In1 Ir2 V1 (space group P4/mmm, no. 123); DFT-r2SCAN; net magnetic moment μ 0.00 μB/atom
Au7 Ba2 Mg1 (space group P-4m2, no. 115); DFT-r2SCAN; unscreened free-electron (Drude) plasma energy 4.25 eV; lowest bare plasma energy over all polarisations 4.11 eV; localized surface plasmon resonance quality factor −ε1/ε2 at 633 nm 0.64; solar-weighted absorptance of an optically thick sample 39 %; VLT (10 nm film) 43 %; hyperbolic bandwidth 0.00 eV
Sc1 Se3 Y1 (space group R3c, no. 161); r²SCAN+rVV10 shifted to the HSE06 gap; calculated energy difference ΔE (absorption onset minus band gap) 0.18 eV; threshold energy for direct absorption of 10 per micrometer 2.85 eV; optical absorption coefficient for vertical transitions at a wavelength of 589 nm 0.00 per μm; maximum theoretical PV efficiency for a 0.5-micrometer-thick absorber (direct absorption only) 10.3 %
Na4MnSbO6 (space group P1); DFT-HSE06; magnitude of the largest Mn magnetic moment within atomic spheres 3.40 μB
Sb2(SO4)3 (antimony sulfate) (space group R-3, no. 148); DFT-r2SCAN; me* (DOS) 6.6 m₀; effective density of states for electrons at T = 300 K 4.3e+20 cm⁻³; E_CB2 − E_CB1 0.00 eV; effective mass of holes 5.8 m₀; valence band DOS mass 7.5 m₀; valence-band effective DOS at 300 K 5.1e+20 cm⁻³
Sb5 Sc6 Se1 (space group C2/m, no. 12), 121Sb Mössbauer spectroscopy; DFT-r2SCAN; mean IS (vs. InSb) 1.39 mm/s
Ga4 La1 Pt2 Rh1 (space group R-3m, no. 166); DFT-r2SCAN; average atomic basin volume of lanthanum from Bader analysis 23.2 Å^3; average atomic basin volume of rhodium from Bader analysis 16.1 Å^3; average atomic basin volume of platinum from Bader analysis 22.7 Å^3; average atomic basin volume of gallium from Bader analysis 14.4 Å^3
K2Y2PuS6 (space group C2/m); r²SCAN+rVV10; me* (DOS) 8.0 m₀; effective density of states for electrons at T = 300 K 5.7e+20 cm⁻³; splitting between the lowest CB and the next like-spin CB 0.15 eV; opposite-spin CB edge relative to the overall CB minimum 1.07 eV; effective mass of holes 1.5 m₀; valence band DOS mass 1.2 m₀